Simulation summary

the ordered Mg₀.₅Cd₀.₅Se₀.₇₅Te₀.₂₅ (112̄0) surface (P3m1) (6.6 Å film) was studied in RPBE, where its computed E_gap equals 2.3 eV.
the PdNi (101̄0) surface (P3̄m1) (9.2 Å film) was studied in DFT (LDA) (remark: doubtful: it includes the strain energy of another functional's geometry), where its surface energy equals 2.0 J/m2.
Within DFT-PBE, the L12 Pt₃Zn (111) surface (Pm3̄m) (8.9 Å film) (remark: doubtful: it includes the strain energy of another functional's geometry) is found to have a surface energy of 1.3 J/m2.
A neutral As vacancy in CuAu-ordered InAlAs2 (P-4m2) (32-atom cell) was studied in DFT-PBE (remark: doubtful), where its total spin magnetic moment of the cell equals 0.313 μ_B and its largest single-site spin moment (m_max) equals 0.014 μ_B.
Li at the Mg position (site 1 of 2) in ordered Mg₀.₈Zn₀.₂O (C2/m) (12.5% Li) was studied in DFT-PBEsol, where its a-axis length equals 9.882 angstrom, its length of lattice vector b equals 2.972 angstrom, its cell parameter along the c axis equals 7.291 angstrom, its average nearest-neighbor distance at the 6-coordinate dopant site equals 2.151 angstrom and its atomic volume change ΔΩ/Ω0 equals -1.027 %.
Within DFT-PBEsol, the ordered W₀.₅Mo₀.₅ (100) surface (Cmmm) (9.4 Å film) is found to have a vacuum work function of 4.1 eV.
In₂AlP₃ (P3̄m1) was studied in DFT-PBEsol, where its electronic density of states near the Fermi level (within about 0.4 eV) equals 0.406 states/eV per atom.
rhombohedral BiAlO3 (R3c) was studied in MACE-MPA-0 (machine-learned potential), where its ΔHf equals -2.2 eV/atom.